Crystal	Symmetry	Case	Theory	Remark	Result
SnTi₂O₆	#162	antimony replacing tin (SbSn)	the study of a defect (r²SCAN, against HSE06's band edges)	-	defect formation energy at mid-gap under the most favorable growth conditions -1.05 eV
ordered Cd₀.₈Zn₀.₂S	#36	carriers: holes	HSE06 with spin-orbit coupling where it matters, averaged at 300 K	-	HSE06 mean hole effective mass m_h* 1.24 m₀
PdNiSi₂	#31	-	r2SCAN	-	ΔE_f -0.4 eV/atom
CaGeP₂O₈	#15	(3 1 1)-oriented surface	r2SCAN	-	γ_surf 0.7 J/m2
Th2Cu	I4/mcm	-	r2SCAN	-	elongation of the equilibrium crystal habit 1; flatness of the Wulff polyhedron 1.01; average surface energy of the equilibrium crystal shape 1.234 J/m2; E_f of a 5 nm nanoparticle 0.164 eV/atom; sphericity Ψ of the equilibrium particle shape 0.96
SnAg₂Te₂Se	#36	(0 1 0)-oriented surface	r²SCAN+rVV10	perhaps lowered by a distortion	γ_surf 0.3 J/m2
Cu₂PdTi	#59	-	r²SCAN+rVV10	-	modulus of rigidity 57 GPa; Young's modulus of elasticity 154 GPa
lorenzenite (Ti₂Na₂Si₂O₉)	-	neutral oxygen vacancy defect (VO)	r²SCAN+U	-	vacancy-induced change in total magnetic moment 2 μB
Pd₃Te₂	#63	-	PBEsol	-	ΔE_f -0.4 eV/atom
ZrPt₇Ba₈Te₈O₄₈	#149	(112̄0)-oriented surface	r2SCAN	-	γ_surf 1.8 J/m2
Cu3Al	Pmmn	-	r2SCAN	-	calculated VBM–CBM gap 0.0 eV
LaPd4As2	P42/mnm	(221) surface	r2SCAN	-	γ_surf 1.1 J/m2
AgTe₅	#63	-	r²SCAN+rVV10	-	theoretical density 7.00 g/cm3; energy relative to competing phases 21 meV per atom; atomization energy per atom 2.59 eV/atom; density of states at the Fermi energy 0.53 per eV per atom
LuSmO₃	#62	-	r2SCAN	-	volume 14 A^3/atom
SnZrCu₂	#194	hydrogen interstitial (Hᵢ)	r2SCAN	-	binding energy of a single interstitial H atom -0.71 eV; excess volume of the cell with one added H atom over the pristine cell 5.4 Å3; change in the cell's net magnetic moment due to a single hydrogen interstitial 0.00 μB
WTaTlO₆	#46	neutral tungsten vacancy defect (VW), W-rich conditions	r²SCAN+rVV10	-	energy of formation 13.9 eV